Within DFT (r2SCAN), Na at an interstitial site in 4H-SiC (4H host, defect charge +1) is found to have a sodium–silicon separation for the 4th to 6th closest neighbouring silicon atoms of 2.47 Å and a bond-stretching force constant k between Na and its 4th through 6th closest Si atoms of 5.0 eV/Å².

Within DFT (r2SCAN), interstitial Na in diamond cubic Si (Fd-3m) (charge +1) is found to have a Na-Si bond length (4 nearest Si atoms) of 2.50 Å, a Na–Si stretching force constant for the 4 nearest Si neighbors of 4.8 eV/Å², a sodium–silicon separation for the 5th to 10th closest neighbouring silicon atoms of 2.78 Å and a bond-stretching force constant k between Na and its 5th through 10th closest Si atoms of 2.1 eV/Å².